Relaxed structures from a DFT study of interstitial Ti at the perfect screw dislocation in Ge (Fd-3m)

They can include metastable forms and reference structures, such as a clean host or a free molecule. Learned potentials proposed many of the starting structures, and made any amorphous part.

The defect in the dipole's cell (Ge576Ti, charge +1, net moment 3 μB), relaxed in r2SCAN:
577
Lattice="21.2816 -19.7002 2.0054 20.7081 19.7002 -2.014 0 0 16.0607" pbc="T T T"
Ge 30.175 10.256 -1.005
Ge 27.84 9.489 -0.776
Ge 13.869 6.901 -0.655
Ge 13.875 9.359 -0.715
Ge 25.52 6.223 -0.572
Ge 16.191 10.205 -0.578
Ge 23.175 10.291 -0.568
Ge 25.488 13.593 -0.606
Ge 18.554 6.141 -0.489
Ge 20.867 6.988 -0.482
Ge 20.858 9.447 -0.521
Ge 16.19 12.666 -0.54
Ge 23.167 12.752 -0.513
Ge 18.504 13.509 -0.467
Ge 18.584 3.684 -0.348
Ge 18.479 15.967 -0.328
Ge 20.784 16.824 -0.309
Ge 20.717 19.278 -0.052
Ge 14.189 -0.476 0.047
Ge 16.445 0.38 -0.039
Ge 40.812 0.405 0.007
Ge 5.838 0.47 0.086
Ge 30.052 0.544 0.285
Ge 14.113 -2.939 0.37
Ge 28.093 -2.889 0.421
Ge 5.715 2.918 0.375
Ge 36.076 3.625 0.4
Ge 33.762 2.76 0.524
Ge 8.048 3.666 0.631
Ge 11.827 -6.295 0.746
Ge 11.834 -3.876 0.666
Ge 8.049 6.144 0.736
Ge 30.466 -6.972 0.91
Ge 31.36 6.981 0.876
Ge 30.465 -9.443 0.969
Ge 10.366 9.409 1.022
Ge 31.362 9.441 0.951
Ge 9.473 -6.984 1.083
Ge 10.364 6.943 1.097
Ge 32.783 -6.173 1.248
Ge 29.005 6.302 1.21
Ge 12.701 10.188 1.247
Ge 29.03 3.883 1.284
Ge 26.678 10.294 1.285
Ge 26.675 12.762 1.348
Ge 32.781 -3.695 1.37
Ge 7.064 -2.774 1.439
Ge 12.753 2.796 1.405
Ge 15.052 6.106 1.401
Ge 17.364 9.403 1.446
Ge 24.35 9.481 1.422
Ge 15.071 3.645 1.549
Ge 22.04 6.176 1.533
Ge 17.371 6.944 1.492
Ge 24.354 7.022 1.453
Ge 19.679 10.246 1.486
Ge 19.67 12.704 1.534
Ge 15.018 13.482 1.457
Ge 21.982 13.549 1.521
Ge 4.75 -3.64 1.565
Ge 35.113 -2.938 1.609
Ge 26.718 3.05 1.57
Ge 10.754 -0.568 1.672
Ge 19.757 2.863 1.695
Ge 22.062 3.715 1.666
Ge 21.949 16.005 1.667
Ge 26.615 0.608 1.838
Ge 34.984 -0.489 1.888
Ge 24.335 -0.358 1.927
Ge 17.536 -0.452 2.03
Ge 2.291 0.438 1.99
Ge 12.971 0.368 1.961
Ge 19.835 0.409 1.973
Ge 37.303 0.376 1.991
Ge 6.973 -0.341 2.116
Ge 20.04 -16.84 2.276
Ge 22.346 -15.986 2.298
Ge 22.131 -3.738 2.289
Ge 17.589 -2.908 2.272
Ge 24.422 -2.899 2.273
Ti 26.744 -1.921 2.258
Ge 22.321 -13.528 2.434
Ge 19.946 -7.01 2.438
Ge 15.283 -3.756 2.38
Ge 37.258 2.825 2.357
Ge 4.544 3.737 2.389
Ge 17.657 -12.768 2.476
Ge 24.636 -12.69 2.513
Ge 17.646 -10.307 2.528
Ge 24.635 -10.229 2.546
Ge 19.965 -9.469 2.483
Ge 15.301 -6.212 2.521
Ge 22.271 -6.191 2.451
Ge 15.336 -13.607 2.569
Ge 26.962 -6.929 2.623
Ge 10.624 -2.893 2.612
Ge 12.989 -9.494 2.735
Ge 26.952 -9.389 2.687
Ge 12.989 -7.044 2.74
Ge 29.329 -3.662 2.74
Ge 32.558 3.645 2.661
Ge 9.201 3.004 2.765
Ge 32.548 6.114 2.803
Ge 29.293 -6.133 2.86
Ge 30.11 0.606 2.927
Ge 9.103 0.595 3.048
Ge 30.177 10.269 3.017
Ge 8.3 -6.128 3.163
Ge 30.207 3.016 3.219
Ge 11.552 6.108 3.176
Ge 33.988 -7.058 3.251
Ge 8.314 -3.654 3.283
Ge 11.553 3.638 3.316
Ge 27.848 7.025 3.287
Ge 13.868 9.395 3.307
Ge 27.846 9.486 3.272
Ge 31.631 -2.895 3.405
Ge 13.874 6.929 3.367
Ge 16.192 10.214 3.439
Ge 23.171 10.283 3.446
Ge 25.483 13.58 3.396
Ge 18.545 6.133 3.523
Ge 25.521 6.219 3.459
Ge 20.861 6.98 3.53
Ge 20.854 9.439 3.49
Ge 16.185 12.672 3.476
Ge 23.164 12.742 3.499
Ge 36.292 -3.76 3.606
Ge 3.544 -2.837 3.633
Ge 16.262 2.819 3.615
Ge 25.526 3.76 3.603
Ge 18.498 13.517 3.55
Ge 38.596 -2.911 3.703
Ge 23.229 2.892 3.693
Ge 18.573 3.674 3.664
Ge 18.474 15.977 3.692
Ge 20.778 16.828 3.712
Ge 38.536 -0.453 3.942
Ge 3.378 -0.393 3.987
Ge 21.001 -0.415 4.009
Ge 28.034 -0.334 3.957
Ge 16.306 0.372 3.984
Ge 23.29 0.434 3.973
Ge 33.967 0.374 4.023
Ge 40.836 0.403 3.993
Ge 20.694 19.281 3.991
Ge 13.987 -0.491 4.096
Ge 5.636 0.457 4.067
Ge 23.521 -16.809 4.277
Ge 18.864 -16.026 4.319
Ge 18.751 -3.735 4.299
Ge 21.053 -2.866 4.294
Ge 31.753 -0.569 4.323
Ge 18.788 -6.192 4.44
Ge 14.11 -2.938 4.384
Ge 5.712 2.919 4.392
Ge 36.071 3.647 4.431
Ge 18.836 -13.565 4.462
Ge 25.809 -13.507 4.522
Ge 21.154 -12.719 4.452
Ge 21.147 -10.256 4.495
Ge 23.471 -9.414 4.539
Ge 16.473 -7.031 4.516
Ge 23.473 -6.945 4.493
Ge 25.828 -3.635 4.451
Ge 14.169 -12.786 4.625
Ge 16.48 -9.49 4.552
Ge 25.808 -6.109 4.591
Ge 11.777 -3.688 4.642
Ge 33.753 2.802 4.577
Ge 28.13 -12.693 4.698
Ge 14.165 -10.331 4.692
Ge 28.134 -10.236 4.714
Ge 11.782 -6.166 4.747
Ge 28.172 -2.769 4.693
Ge 7.992 3.855 4.687
Ge 8.004 6.275 4.767
Ge 30.479 -7.007 4.924
Ge 31.361 6.954 4.882
Ge 30.466 -9.465 4.98
Ge 10.372 9.416 5.042
Ge 31.357 9.421 4.961
Ge 9.466 -6.965 5.11
Ge 10.36 6.957 5.108
Ge 32.831 -6.303 5.247
Ge 29.045 6.157 5.243
Ge 32.853 -3.883 5.339
Ge 12.699 10.204 5.293
Ge 26.659 10.319 5.299
Ge 7.072 -2.817 5.42
Ge 29.048 3.678 5.35
Ge 15.051 6.089 5.413
Ge 24.343 9.48 5.439
Ge 26.657 12.774 5.367
Ge 12.763 2.757 5.451
Ge 22.033 6.174 5.545
Ge 17.369 6.937 5.508
Ge 24.344 7.021 5.473
Ge 17.364 9.399 5.46
Ge 19.682 10.244 5.499
Ge 19.674 12.705 5.545
Ge 15.021 13.483 5.482
Ge 21.99 13.553 5.532
Ge 4.754 -3.661 5.565
Ge 35.126 -2.94 5.617
Ge 26.715 2.932 5.603
Ge 15.078 3.622 5.568
Ge 9.07 0.548 5.689
Ge 19.748 2.862 5.706
Ge 22.054 3.714 5.679
Ge 21.961 16.012 5.678
Ge 35.188 -0.476 5.934
Ge 26.817 0.486 5.925
Ge 17.532 -0.457 5.993
Ge 6.854 -0.389 5.98
Ge 24.508 -0.389 5.991
Ge 19.815 0.407 5.962
Ge 37.445 0.377 6.013
Ge 12.851 0.323 6.125
Ge 2.287 0.436 6.058
Ge 20.047 -16.844 6.286
Ge 22.352 -15.996 6.308
Ge 22.257 -3.693 6.315
Ge 17.58 -2.91 6.281
Ge 22.327 -13.537 6.447
Ge 15.277 -3.762 6.398
Ge 24.57 -2.831 6.359
Ge 37.28 2.821 6.363
Ge 4.541 3.736 6.401
Ge 17.661 -12.755 6.495
Ge 24.642 -12.698 6.527
Ge 17.652 -10.296 6.545
Ge 19.971 -9.455 6.502
Ge 19.961 -6.997 6.456
Ge 15.3 -6.219 6.528
Ge 22.278 -6.152 6.468
Ge 15.342 -13.593 6.597
Ge 24.636 -10.24 6.562
Ge 26.965 -6.97 6.645
Ge 9.202 2.871 6.632
Ge 12.98 -9.496 6.719
Ge 26.963 -9.433 6.701
Ge 12.978 -7.036 6.704
Ge 32.513 3.64 6.711
Ge 29.359 -3.747 6.785
Ge 10.623 -3.022 6.775
Ge 32.526 6.115 6.83
Ge 29.299 -6.197 6.879
Ge 31.726 -0.627 6.967
Ge 30.173 10.254 7.026
Ge 10.723 -0.614 7.06
Ge 8.277 -6.125 7.189
Ge 11.532 6.1 7.184
Ge 27.835 7.034 7.249
Ge 33.985 -7.04 7.318
Ge 8.273 -3.656 7.331
Ge 31.676 -3.039 7.284
Ge 11.513 3.629 7.3
Ge 13.877 9.357 7.316
Ge 27.838 9.485 7.255
Ge 30.203 2.876 7.378
Ge 13.869 6.899 7.376
Ge 25.487 13.593 7.424
Ge 18.553 6.141 7.54
Ge 25.522 6.204 7.464
Ge 20.867 6.986 7.547
Ge 20.858 9.446 7.507
Ge 16.191 10.205 7.453
Ge 23.174 10.293 7.463
Ge 16.191 12.665 7.491
Ge 23.166 12.753 7.517
Ge 36.288 -3.76 7.62
Ge 3.566 -2.84 7.639
Ge 16.278 2.826 7.64
Ge 25.53 3.748 7.602
Ge 18.504 13.509 7.564
Ge 38.589 -2.909 7.73
Ge 23.225 2.897 7.702
Ge 18.582 3.684 7.682
Ge 18.481 15.967 7.703
Ge 20.785 16.824 7.722
Ge 33.853 0.321 7.888
Ge 23.271 0.44 7.939
Ge 38.533 -0.456 8.01
Ge 3.519 -0.393 8.009
Ge 20.974 -0.42 8
Ge 27.86 -0.394 8.034
Ge 16.444 0.38 7.989
Ge 40.814 0.405 8.037
Ge 20.717 19.279 7.978
Ge 14.187 -0.475 8.075
Ge 5.837 0.469 8.116
Ge 23.515 -16.807 8.303
Ge 18.875 -16.021 8.33
Ge 18.755 -3.728 8.305
Ge 21.061 -2.874 8.276
Ge 30.073 0.55 8.322
Ge 25.759 -3.672 8.427
Ge 14.108 -2.938 8.399
Ge 5.714 2.917 8.405
Ge 36.075 3.624 8.431
Ge 18.841 -13.565 8.474
Ge 25.811 -13.507 8.547
Ge 21.155 -12.723 8.462
Ge 21.144 -10.265 8.507
Ge 16.465 -7.031 8.532
Ge 23.454 -6.966 8.499
Ge 18.781 -6.187 8.451
Ge 14.151 -12.774 8.645
Ge 16.474 -9.49 8.568
Ge 23.462 -9.425 8.55
Ge 25.774 -6.133 8.595
Ge 28.078 -2.827 8.6
Ge 33.761 2.757 8.556
Ge 14.147 -10.306 8.705
Ge 11.831 -3.877 8.695
Ge 8.048 3.663 8.662
Ge 28.125 -12.676 8.767
Ge 28.133 -10.224 8.764
Ge 11.825 -6.296 8.776
Ge 8.049 6.141 8.768
Ge 30.485 -7.012 8.947
Ge 31.352 6.973 8.907
Ge 30.475 -9.471 9.009
Ge 31.359 9.434 8.981
Ge 9.472 -6.986 9.114
Ge 10.366 6.934 9.134
Ge 10.372 9.397 9.06
Ge 28.998 6.282 9.241
Ge 32.792 -6.183 9.282
Ge 28.987 3.862 9.319
Ge 12.704 10.183 9.281
Ge 26.677 10.294 9.315
Ge 32.814 -3.704 9.404
Ge 12.753 2.796 9.436
Ge 15.052 6.105 9.432
Ge 26.675 12.762 9.378
Ge 7.062 -2.774 9.47
Ge 17.371 6.944 9.522
Ge 24.353 7.023 9.48
Ge 17.364 9.402 9.477
Ge 24.349 9.481 9.451
Ge 19.679 10.246 9.515
Ge 15.02 13.479 9.49
Ge 4.749 -3.64 9.595
Ge 35.133 -2.941 9.643
Ge 26.707 2.927 9.606
Ge 15.071 3.644 9.579
Ge 22.04 6.175 9.561
Ge 19.67 12.704 9.565
Ge 21.982 13.55 9.551
Ge 10.753 -0.569 9.702
Ge 19.755 2.861 9.723
Ge 22.06 3.715 9.693
Ge 21.95 16.006 9.699
Ge 34.991 -0.492 9.917
Ge 26.627 0.463 9.932
Ge 24.372 -0.398 10
Ge 2.291 0.438 10.02
Ge 12.97 0.368 9.991
Ge 19.83 0.407 9.999
Ge 37.307 0.375 10.022
Ge 17.532 -0.454 10.057
Ge 6.973 -0.341 10.147
Ge 20.041 -16.84 10.306
Ge 22.346 -15.986 10.328
Ge 22.23 -3.702 10.319
Ge 17.585 -2.91 10.294
Ge 15.28 -3.757 10.405
Ge 24.535 -2.845 10.351
Ge 37.258 2.824 10.388
Ge 4.545 3.737 10.419
Ge 22.321 -13.528 10.464
Ge 17.657 -12.767 10.506
Ge 24.636 -12.69 10.542
Ge 19.965 -9.464 10.513
Ge 19.953 -7.005 10.466
Ge 15.299 -6.213 10.55
Ge 22.266 -6.16 10.475
Ge 15.336 -13.608 10.599
Ge 17.647 -10.306 10.557
Ge 24.635 -10.229 10.575
Ge 10.623 -2.894 10.642
Ge 26.953 -9.389 10.719
Ge 26.96 -6.93 10.653
Ge 29.319 -3.659 10.73
Ge 32.55 3.642 10.691
Ge 12.985 -9.497 10.765
Ge 12.987 -7.047 10.77
Ge 9.202 3.003 10.796
Ge 32.546 6.111 10.832
Ge 29.297 -6.136 10.864
Ge 30.099 0.598 10.96
Ge 30.176 10.268 11.046
Ge 9.103 0.594 11.079
Ge 8.299 -6.128 11.193
Ge 30.198 3.007 11.239
Ge 11.554 6.105 11.212
Ge 33.991 -7.063 11.285
Ge 8.314 -3.654 11.313
Ge 27.845 7.025 11.312
Ge 13.87 9.393 11.34
Ge 27.846 9.485 11.301
Ge 31.628 -2.897 11.409
Ge 11.554 3.636 11.35
Ge 13.876 6.928 11.4
Ge 25.484 13.58 11.426
Ge 25.52 6.215 11.482
Ge 20.854 9.441 11.519
Ge 16.193 10.212 11.471
Ge 23.171 10.284 11.474
Ge 16.185 12.671 11.509
Ge 23.165 12.743 11.528
Ge 36.299 -3.763 11.642
Ge 16.261 2.818 11.645
Ge 25.53 3.76 11.598
Ge 18.545 6.134 11.553
Ge 20.859 6.983 11.556
Ge 18.499 13.517 11.583
Ge 38.6 -2.912 11.737
Ge 3.545 -2.836 11.665
Ge 23.229 2.903 11.72
Ge 18.572 3.675 11.691
Ge 18.475 15.976 11.727
Ge 20.779 16.828 11.745
Ge 27.964 -0.333 11.882
Ge 38.536 -0.454 11.974
Ge 3.378 -0.393 12.018
Ge 20.989 -0.419 12.034
Ge 16.304 0.372 12.012
Ge 23.267 0.447 11.983
Ge 33.968 0.37 12.049
Ge 40.837 0.402 12.024
Ge 20.694 19.281 12.023
Ge 13.986 -0.491 12.126
Ge 5.636 0.458 12.098
Ge 23.522 -16.809 12.308
Ge 18.864 -16.028 12.35
Ge 18.746 -3.736 12.317
Ge 21.044 -2.875 12.28
Ge 31.751 -0.57 12.334
Ge 25.734 -3.65 12.422
Ge 14.11 -2.939 12.412
Ge 5.713 2.92 12.423
Ge 18.833 -13.569 12.492
Ge 21.15 -12.724 12.482
Ge 21.14 -10.264 12.523
Ge 16.471 -7.033 12.545
Ge 23.451 -6.961 12.508
Ge 18.784 -6.193 12.464
Ge 36.069 3.644 12.46
Ge 25.809 -13.507 12.552
Ge 16.478 -9.492 12.58
Ge 23.46 -9.424 12.566
Ge 25.771 -6.117 12.608
Ge 28.043 -2.769 12.55
Ge 33.751 2.799 12.602
Ge 14.167 -12.788 12.655
Ge 28.131 -12.695 12.729
Ge 14.163 -10.333 12.722
Ge 28.133 -10.238 12.742
Ge 11.777 -3.688 12.671
Ge 7.993 3.855 12.717
Ge 11.781 -6.167 12.777
Ge 8.004 6.275 12.797
Ge 30.473 -7 12.939
Ge 31.36 6.954 12.91
Ge 30.463 -9.461 13.006
Ge 31.357 9.421 12.99
Ge 9.466 -6.965 13.14
Ge 10.358 6.964 13.138
Ge 10.367 9.427 13.072
Ge 32.826 -6.303 13.276
Ge 29.043 6.159 13.268
Ge 12.696 10.207 13.323
Ge 26.66 10.32 13.327
Ge 32.84 -3.882 13.355
Ge 29.043 3.68 13.368
Ge 15.052 6.088 13.445
Ge 26.658 12.775 13.397
Ge 7.074 -2.816 13.451
Ge 12.765 2.755 13.483
Ge 17.371 6.937 13.539
Ge 24.344 7.026 13.492
Ge 17.366 9.399 13.491
Ge 24.343 9.483 13.467
Ge 19.683 10.244 13.53
Ge 15.017 13.484 13.513
Ge 4.756 -3.66 13.596
Ge 35.118 -2.941 13.644
Ge 26.704 2.947 13.607
Ge 15.08 3.621 13.599
Ge 22.03 6.185 13.573
Ge 19.675 12.704 13.576
Ge 21.991 13.552 13.563
Ge 9.071 0.548 13.72
Ge 19.748 2.866 13.734
Ge 22.051 3.729 13.697
Ge 21.963 16.012 13.709
Ge 26.793 0.503 13.881
Ge 17.528 -0.456 14.023
Ge 35.183 -0.478 13.965
Ge 6.856 -0.389 14.011
Ge 24.489 -0.381 13.987
Ge 19.808 0.41 13.983
Ge 37.442 0.375 14.044
Ge 2.287 0.436 14.089
Ge 12.853 0.322 14.157
Ge 20.047 -16.845 14.316
Ge 22.353 -15.997 14.339
Ge 22.209 -3.7 14.317
Ge 17.577 -2.91 14.301
Ge 24.501 -2.83 14.332
Ge 15.275 -3.762 14.426
Ge 37.278 2.819 14.392
Ge 4.541 3.738 14.432
Ge 22.327 -13.537 14.477
Ge 17.658 -12.758 14.525
Ge 19.966 -9.46 14.53
Ge 19.952 -7.001 14.482
Ge 22.266 -6.158 14.487
Ge 15.339 -13.596 14.626
Ge 24.642 -12.698 14.557
Ge 17.648 -10.299 14.574
Ge 24.633 -10.24 14.588
Ge 15.3 -6.22 14.557
Ge 29.338 -3.7 14.617
Ge 12.98 -9.496 14.748
Ge 26.961 -9.431 14.726
Ge 12.978 -7.036 14.734
Ge 26.949 -6.965 14.655
Ge 9.203 2.871 14.662
Ge 32.513 3.636 14.737
Ge 10.626 -3.022 14.806
Ge 29.277 -6.167 14.878
Ge 32.524 6.114 14.858
Ge 31.719 -0.611 14.976
Ge 10.724 -0.614 15.092
Ge 8.279 -6.124 15.218
Ge 11.532 6.104 15.213
Ge 33.979 -7.035 15.348
Ge 31.653 -3.018 15.29
Ge 11.514 3.631 15.329
Ge 27.838 7.039 15.274
Ge 8.275 -3.656 15.362
Ge 30.199 2.871 15.393
Ge 25.522 3.768 15.602
Ge 36.278 -3.76 15.651
Ge 3.568 -2.84 15.67
Ge 16.28 2.826 15.672
Ge 23.218 2.92 15.723
Ge 38.582 -2.91 15.761
Ge 33.848 0.324 15.918
Ge 23.263 0.465 15.923
Ge 38.53 -0.457 16.041
Ge 3.519 -0.392 16.04
Ge 20.967 -0.409 16.025
Ge 27.831 -0.375 15.977
Ge 23.515 -16.807 16.334
Ge 18.738 -3.729 16.334
Ge 25.683 -3.714 16.34
Ge 21.038 -2.865 16.282
Ge 18.873 -16.024 16.36
Ge 18.839 -13.568 16.503
Ge 21.152 -12.727 16.492
Ge 21.138 -10.271 16.535
Ge 23.439 -6.98 16.518
Ge 18.78 -6.189 16.479
Ge 25.811 -13.504 16.578
Ge 16.474 -9.491 16.598
Ge 23.456 -9.437 16.579
Ge 16.463 -7.032 16.563
Ge 25.758 -6.158 16.62
Ge 14.15 -12.776 16.675
Ge 14.146 -10.307 16.736
Ge 28.125 -12.671 16.796
Ge 28.131 -10.218 16.79
